ordered Zr0.25Ti0.75O2 (C222), +1.6% (010) biaxial strain / PBE / distance from oxygen to the furthest atom in its first coordination sphere: 2.110 angstrom / (010) out-of-plane strain: -2.152 %
SnSi2GeO8 (C2), +1.2% uniaxial strain along [010] / PBEsol / distance from oxygen to the furthest atom in its first coordination sphere: 1.745 angstrom / mean lateral strain ε_lat: -0.168 %
AgNaH2O2 (Pma2) / PBEsol / distance from oxygen to the furthest atom in its first coordination sphere: 0.989 angstrom
Li2MnNbO4 (Imma), +1.5% biaxial strain in the (010) plane / PBE / distance from oxygen to the furthest atom in its first coordination sphere: 2.296 angstrom / (010) out-of-plane strain: -1.012 %
ordered Sn0.625Ge0.375O (Cm), 1.5 GPa / rev-vdW-DF2 / distance from oxygen to the furthest atom in its first coordination sphere: 2.433 angstrom / volume strain ε_V: -4.193 %
TaWO5 (Amm2), +3% biaxial strain in the (100) plane / PBEsol / distance from oxygen to the furthest atom in its first coordination sphere: 2.183 angstrom / (100) out-of-plane strain: -0.310 %
CuInO2 (copper indium oxide) (P4mm), 2 GPa / PBE (remark: doubtful) / distance from oxygen to the furthest atom in its first coordination sphere: 2.288 angstrom
TaNbO5 (Pm), -1.5% uniaxial strain along [001] / PBE / distance from oxygen to the furthest atom in its first coordination sphere: 2.170 angstrom / mean lateral strain ε_lat: 0.562 %
Na4B2O5 (C2/c), +1% (100) biaxial strain / PBE / distance from oxygen to the furthest atom in its first coordination sphere: 1.449 angstrom / (100) out-of-plane strain: -0.759 %
ordered Mg0.25Cd0.25Zn0.5O (Pmm2), -1% (100) biaxial strain / LDA / distance from oxygen to the furthest atom in its first coordination sphere: 2.163 angstrom / (100) out-of-plane strain: 1.089 %
ordered In0.5Ga0.5AlO3 (Cm), +1% (001) biaxial strain / LDA / distance from oxygen to the furthest atom in its first coordination sphere: 2.059 angstrom / (001) out-of-plane strain: -0.924 %
Hf2ZrSiO8 (I-4m2), -0.75% biaxial strain in the (001) plane / PBEsol (remark: doubtful) / distance from oxygen to the furthest atom in its first coordination sphere: 2.041 angstrom
Ta2O5 (tantalum pentoxide) (Cmmm) / r2SCAN / distance from oxygen to the furthest atom in its first coordination sphere: 2.208 angstrom
Cu7InO4 (C2/m), +3.6% (001) biaxial strain / PBE / distance from oxygen to the furthest atom in its first coordination sphere: 1.901 angstrom
WTiZnO6 (Cm), ε_[100] = -1%, uniaxial / LDA / distance from oxygen to the furthest atom in its first coordination sphere: 2.148 angstrom / mean lateral strain ε_lat: 0.316 %
karrooite (magnesium dititanate) (Cmcm), +1.5% (001) biaxial strain / PBE / distance from oxygen to the furthest atom in its first coordination sphere: 2.091 angstrom / (001) out-of-plane strain: -1.096 %
ZrTiO4 (P21/m), -0.75% biaxial strain in the (100) plane / PBE / distance from oxygen to the furthest atom in its first coordination sphere: 2.173 angstrom / (100) out-of-plane strain: 0.402 %
HfO2 (hafnium oxide) (Pca2_1), +1.5% (001) biaxial strain / PBE / distance from oxygen to the furthest atom in its first coordination sphere: 2.339 angstrom / (001) out-of-plane strain: -0.763 %
Zr2HfO6 (Immm), 16 GPa / PBEsol / distance from oxygen to the furthest atom in its first coordination sphere: 2.155 angstrom / volume strain ε_V: -5.330 %
WGe2SiO8 (Immm), -2.4% biaxial strain in the (001) plane / PBE / distance from oxygen to the furthest atom in its first coordination sphere: 1.998 angstrom / (001) out-of-plane strain: 0.814 %
ordered In4Ge0.5Si0.5O8 (P-1), 6 GPa / PBEsol / distance from oxygen to the furthest atom in its first coordination sphere: 2.286 angstrom / volume strain ε_V: -6.211 %
ordered Ba0.5Sr0.5TiO3 (Cm), +4.5% (001) biaxial strain / PBEsol / distance from oxygen to the furthest atom in its first coordination sphere: 2.287 angstrom / (001) out-of-plane strain: -3.114 %
Mo2O3S3 (C2/m), 2.5 GPa / PBEsol / distance from oxygen to the furthest atom in its first coordination sphere: 1.877 angstrom / volume strain ε_V: -1.733 %
NiFe3O4 (Pmmm) / PBEsol / distance from oxygen to the furthest atom in its first coordination sphere: 2.135 angstrom
ordered Hf0.5Zr0.25Ti0.25O2 (P2), ε_[001] = +1.6%, uniaxial / PBE / distance from oxygen to the furthest atom in its first coordination sphere: 2.184 angstrom / mean lateral strain ε_lat: -0.597 %
ordered Ga0.5Al1.5O3 (Cm), -0.75% (001) biaxial strain / PBEsol / distance from oxygen to the furthest atom in its first coordination sphere: 2.050 angstrom / (001) out-of-plane strain: 0.441 %
MoWO5 (Amm2), +1.2% (001) biaxial strain / r2SCAN / distance from oxygen to the furthest atom in its first coordination sphere: 2.459 angstrom / (001) out-of-plane strain: -0.647 %
WNbO4 (Cmmm), -0.5% uniaxial strain along [010] / PBEsol / distance from oxygen to the furthest atom in its first coordination sphere: 2.063 angstrom / mean lateral strain ε_lat: 0.104 %
IrMoO5 (Amm2), +1.2% biaxial strain in the (001) plane / r2SCAN / distance from oxygen to the furthest atom in its first coordination sphere: 2.052 angstrom / (001) out-of-plane strain: -0.498 %
AlBiO3 (R3m) / r2SCAN (remark: doubtful) / distance from oxygen to the furthest atom in its first coordination sphere: 1.977 angstrom
ordered Hf0.5Zr0.5O2 (Cmmm), -1% (001) biaxial strain / PBEsol / distance from oxygen to the furthest atom in its first coordination sphere: 2.092 angstrom / (001) out-of-plane strain: 0.671 %
ordered Sr0.5Ca0.5ZrO3 (Imm2), 10 GPa / LDA / distance from oxygen to the furthest atom in its first coordination sphere: 2.262 angstrom / volume strain ε_V: -5.088 %